DFT results

TlZnVF₆ [Imma]; hybrid DFT (HSE06); maximum magnitude of the atomic-sphere moment μ(V) 1.53 μB
TlAgMoCl₆ [P2₁]; hybrid DFT (HSE06); maximum magnitude of the atomic-sphere moment μ(Mo) 1.48 μB
Li4CoMn3O8 [C2/m]; hybrid DFT (HSE06); maximum magnitude of the atomic-sphere moment μ(Mn) 3.35 μB; maximum magnitude of the atomic-sphere moment μ(Co) 2.57 μB; maximum magnitude of the atomic-sphere moment μ(O) 0.14 μB
K2MnSnCl6 [P-1]; hybrid DFT (HSE06); maximum magnitude of the atomic-sphere moment μ(Mn) 4.48 μB